{"compound": "niobium oxide Nb₄O₅", "space_group": "P4₂/nmc, #137", "system": "Ru-on-Nb substitution, 1 in 16", "method": "PBEsol", "substitution energy [eV]": 3.54}
{"compound": "Mg2Cd4S3Se3", "space_group": "P2/m", "system": "Cl substituting for Se (next to 2 Cd and 4 Mg), 1 in 6", "method": "HSE06", "remark": "doubtful: it includes the strain energy of another functional's geometry", "substitution energy [eV]": 0.04}
{"compound": "beryllium zinc telluride BeZn₃Te₄", "space_group": "P4̄3m, #215", "system": "Ga-on-Zn substitution, 1 in 12", "method": "r2SCAN", "substitution energy [eV]": 1.52}
{"compound": "InGa4P2Sb3", "space_group": "Cm", "system": "Sn substituting for Sb (next to 2 Ga and 2 In), 1 in 9", "method": "SevenNet-l3i5 (machine-learned potential)", "substitution energy [eV]": 0.21}
{"compound": "tantalum tungsten molybdenum sulfide TaW₂MoS₈", "space_group": "Cm, #8", "system": "Se-on-S substitution (site 1 of 8), 1 in 32", "method": "r2SCAN", "remark": "doubtful: it includes the strain energy of another functional's geometry", "substitution energy [eV]": 0.39}
{"compound": "gold indium tin antimonide Au₄In₃SnSb₄", "space_group": "Cm, #8", "system": "Ge-on-In substitution (next to 4 Au, 3 Sb and 3 Sn), 1 in 9", "method": "PET-OMat-S (machine-learned potential)", "substitution energy [eV]": 0.39}
{"compound": "β-gallium sesquioxide", "system": "Hf-on-Ga substitution (6-fold site), 1 in 12", "method": "r2SCAN", "remark": "doubtful", "substitution energy [eV]": -2.50}
{"compound": "BaAg2GeSe4", "space_group": "I222", "system": "Bi substituting for Se, 1 in 16", "method": "rev-vdW-DF2", "remark": "doubtful: it includes the strain energy of another functional's geometry", "substitution energy [eV]": 1.88}
{"compound": "RbCl (rubidium chloride)", "space_group": "R3m, #160", "system": "Cs-on-Rb substitution (site 1 of 2), 1 in 14", "method": "BEEF-vdW", "remark": "doubtful: it includes the strain energy of another functional's geometry", "substitution energy [eV]": 0.01}
{"compound": "intermetallic TiVRu", "space_group": "I4mm, #107", "system": "W-on-Ti substitution, 1 in 9", "method": "HSE06", "substitution energy [eV]": 0.87}
{"compound": "intermetallic TiAu₂", "space_group": "I4/mmm, #139", "system": "Pb-on-Au substitution, 1 in 18", "method": "PBEsol", "substitution energy [eV]": 2.33}
{"compound": "intermetallic TiNb₃Co₇Cu", "space_group": "R3m, #160", "system": "Ag-on-Cu substitution, 1 in 4", "method": "r2SCAN", "substitution energy [eV]": 1.57}
{"compound": "intermetallic Ba₄Mg₂RhCu", "space_group": "P6̄m2, #187", "system": "Au-on-Cu substitution, 1 in 4", "method": "HSE06", "substitution energy [eV]": -1.49}
{"compound": "Ta₄SnC₂As", "space_group": "P6̄m2, #187", "system": "Zr-on-Ta substitution (site 1 of 2), 1 in 16", "method": "r2SCAN+SOC", "substitution energy [eV]": -1.04}
{"compound": "Al6P5Sb", "space_group": "C2", "system": "S substituting for Sb, 1 in 4", "method": "PET-OMAD-S (machine-learned potential)", "substitution energy [eV]": -1.86}
{"compound": "zirconium silicide Zr₅Si₃", "space_group": "P3̄1m, #162", "system": "Al-on-Si substitution, 1 in 18", "method": "LDA", "remark": "doubtful: it includes the strain energy of another functional's geometry", "substitution energy [eV]": 1.38}